CuGa3Bi2Se2 in P-4m2
functional: HSE06
calculated bandgap energy: 0.0 eV